DFT results

Calculations on an O atom (bonded to 2 In and 1 Zn; 3.75 Å from the defect) at interstitial H (charge -1; as a hydroxyl; nearest metals In at 2.6 Å, In at 2.7 Å, Ga at 2.8 Å, In at 2.8 Å and In at 3.0 Å) in amorphous InGaZnO4 generated with a cooling rate of 270 K/ps with HSE06 on r2SCAN geometries (remark: such values missed their lab check; a learned potential made the glass; metals trap two of the electrons, and in HSE06 such forms are almost never as stable as charge +1; includes a lasting rearrangement of the glass) yield a ¹⁷O quadrupolar coupling constant C_Q of 4.79 MHz.